DFT results

With LDA, we obtain for GeO7Si2Zn (C2) a calculated minimum direct band gap of 3.617 eV.

Calculations on I2Li4Se2Sr (P4/mmm) (-1% axial strain in the [110] direction) with HSEsol yield a calculated minimum direct band gap of 2.950 eV.